We ran HSE06 ΔSCF on r2SCAN geometries on molybdenum on the tungsten site neighboring phosphorus on the selenium site in 2H-WSe2 (2H polytype, at the measured lattice, charge -1, atom: Se with 1 Mo at 2.52 Å and 2 W at 2.52 Å, 2.5 Å from the defect) (remark: such values missed their lab check, which had only other elements) and found that its Se 3d XPS chemical shift relative to the defect-free host is -0.50 eV.
We ran HSE06 ΔSCF on r2SCAN geometries on lithium on the zinc site in zinc blende ZnSe (charge -1, atom: Se with 3 Zn at 2.41 Å and 1 Li at 2.47 Å, 2.5 Å from the defect) (remark: such values missed their lab check, which had only other elements) and found that its Se 3d XPS chemical shift relative to the defect-free host is -0.74 eV.
When As on Ga's site next to Se on As's site in zinc-blende GaAs (F-43m) (charge +1, atom: Se with 3 Ga at 2.45 to 2.46 Å and 1 As at 3.02 Å, part of the defect) is calculated with r2SCAN ΔSCF (remark: such values missed their lab check, which had only other elements; one k-point can split like atoms by about 0.3 eV), the Se 3d core-level shift with respect to Se_As in the +1 charge state is -0.86 eV, the Se 3d initial-state CLS vs. Se_As (q = +1) is -0.86 eV and the final-state component of the Se 3d CLS (vs. Se_As with q = +1) is 0.00 eV.